At the PBE0-D3(BJ)//ωB97X-D3(BJ) level, gaseous WClBr2⁺ (triplet, cation of: dibromochlorotungsten) (remark: the singlet is spin-contaminated, so the true gap may differ much; a ground state's spin is unsure) shows an electronic energy difference (singlet minus triplet) of 0.15 eV.
At the optB88-vdW//rev-vdW-DF2 level, SiCl2CH2CHCH2 dissociation into CH2CHCH2 and SiCl2 on the Si-terminated (011) surface of PtSi (lattice axes b < a < c) (remark: not checked against measurements) shows a reaction energy at infinite separation of the adsorbed species of 0.28 eV.
According to CCSD(T)//PBE0-D3(BJ), the gas-phase reaction InCl3(PMe3) → InCl3 + PMe3 has a BDE at 298 K of 139.0 kJ mol⁻¹.
At the transition-state theory on HSE06-D3(BJ)//r2SCAN+rVV10 level, H2 adsorbed on a full inhibitor layer of hexamethyldisilazane (bound by SiMe3(NHSiMe3) + H* → SiC3H9* + SiC3H11N; 0.7 per nm²) on methylated amorphous SiO2 (a model of SiOCH), with 2.8 Si-CH3 and 1.4 OH per nm² (1.45 nm² cell, gas at 10 Pa) (remark: r2SCAN+rVV10 missed its lab check on layers' densities and losses; one patch of a glass that a learned potential made; the slab may have a lower form) shows a lg θ_eq for molecular adsorption at 250 °C, with no reactions considered of -7.7.
According to PBE0-D3(BJ), the gas-phase reaction WO2HBr → WO2 + HBr (remark: not checked against measurements) has a heat of reaction at 298 K (ΔH, negative if exothermic) of 377.4 kJ mol⁻¹ and an entropy of reaction at 298 K and 1 bar of 139 J/(mol K).
At the HSE06 on r2SCAN geometries level, an In atom (with a share of the trapped electrons; neighbours O at 2.12, 2.17, 2.26 and 2.37 Å; nearest metal In at 2.77 Å; 2.68 Å from the defect) at interstitial H (charge -1; as a hydroxyl; nearest metals Ga at 2.3 Å, Ga at 2.5 Å, In at 2.7 Å, Ga at 2.9 Å and In at 3.1 Å) in amorphous InGaO_x (In/Ga = 1/2) (remark: such values missed their lab check, which had only other elements; a learned potential made the glass; metals trap two of the electrons, and in HSE06 such forms are almost never as stable as charge +1) shows a quadrupole coupling constant C_Q of ¹¹⁵In of 278 MHz and an EFG tensor asymmetry of 0.51.
At the RPBE on r2SCAN geometries level, glide on (011) with slip vector 1/2[11-1] in indium metal (No. 139) (remark: not checked against measurements) shows a γ_usf with in-plane atomic positions held fixed and relaxation along the plane normal of 65.4 mJ/m².
At the r2SCAN+rVV10//rev-vdW-DF2 level, the reaction cyclo[C(CH2CH3)CH2CH2CHCH]* → EtCpH* + H* on Co(0001) (EtCpH: 1-ethylcyclopentadiene) (remark: the same calculation in rev-vdW-DF2 missed its lab check) shows an activation energy (E_a) relative to the adsorbed reactant state of 0.34 eV.
According to HSE06+rVV10 on r2SCAN+rVV10 geometries, one Zn atom on free-standing graphene with a single C vacancy (remark: not checked against measurements) has an activation energy for penetration of the sheet from the site where it lands of 1.68 eV.
According to DFT (r2SCAN), an O atom (bonded to 1 In and 2 Ga; to 2 In and 2 Ga without the defect; 2.76 Å from the defect) at interstitial H (charge +1; as a hydroxyl; nearest metals Ga at 2.3 Å, Ga at 2.4 Å, Ga at 2.5 Å, In at 3.1 Å and In at 3.2 Å) in amorphous In-Ga oxide (In:Ga = 1:5) (remark: such values missed their lab check; a learned potential made the glass; the sign means little, as η is near 1) has a ¹⁷O C_Q of 3.15 MHz and an EFG tensor asymmetry of 0.94.
According to ωB97M-V//ωB97X-D3(BJ), gaseous Rh(PH3)⁻ (anion of: (phosphine)rhodium) (remark: a ground state's spin is unsure; more diffuse functions might bind the anion more) has a 2S+1 (ground state) of 3.
At the ωB97M-V//ωB97X-D3(BJ) level, the gas-phase dissociative ionization e⁻ + InCl(NEt2) → InCl + NEt2⁺ (rearranged) + 2 e⁻ (remark: not checked against measurements) shows a minimum energy thermochemically required for the reaction at 0 K of 5.63 eV.
At the r2SCAN ΔSCF on r2SCAN+rVV10 geometries level, a C atom (in a molecule with no bond to the surface; bonded to 2 O and C) of intact adsorbed acetic acid on (2×1)-reconstructed Si(100) surface with one Si–OH and one Si–H per dimer, all Si–OH on the same side of the row (at a coverage of 0.85/nm²) (remark: not checked against measurements; at best metastable, as a reacted form is lower; less sure, as electrons probably drifted into a level that the hole pulls down; a charge-transfer final state, so the main line may lie higher) shows a C 1s core-level shift (CLS) from the line of C with bonds to 2 O and to C in gas-phase AcOH of -2.34 eV and a core-hole screening contribution to the C 1s binding energy shift with respect to C bound to 2 O and another C in gaseous AcOH of -2.58 eV.
At the hybrid DFT (HSE06) level, Cl incorporated on the O sublattice (Cl_O) in trigonal lithium metaniobate shows a distance between Cl and its nearest neighbor Li in the +1 charge state of 2.20 Å, an off-center distance of the Cl dopant, charge state +1 of 0.33 Å, a distance between Cl and its nearest neighbor Li in the 0 charge state of 2.20 Å and an off-center distance of the Cl dopant, charge state 0 of 0.34 Å.
At the DFT (r2SCAN) level, a Ga atom (neighbours O at 1.84, 1.89, 1.94, 2.04 and 2.04 Å; nearest metal Zn at 2.83 Å; 4.02 Å from the defect) at an O vacancy holding one H (charge 0; as H on metal; the missing O was bonded to 2 Ga and 1 Zn; nearest metals Ga at 1.6 Å, Zn at 2.1 Å, Ga at 2.3 Å, Ga at 3.1 Å and Zn at 3.1 Å) in amorphous InGaZnO_x (In/Ga/Zn molar ratio 1/2/1) (remark: a learned potential made the glass; this form is never the stable one in HSE06) shows an atomic s spin population ρ_s in the PAW sphere of 0.001 electrons, a p-projected spin density integrated over the atomic PAW sphere of 0.002 electrons and a n_d↑ − n_d↓ in the atom's PAW sphere of 0.001 electrons.
According to a collision-limit estimate on PBE0-D3(BJ), the gas-phase reaction ZnMe(NMe2) → ZnMe + NMe2 (remark: not checked against measurements) has an upper bound on log10(k∞/s⁻¹) at 200 °C of -11.7, an upper bound on log10(k∞/s⁻¹) at 300 °C of -6.4 and an upper bound on log10(k∞/s⁻¹) at 400 °C of -2.8.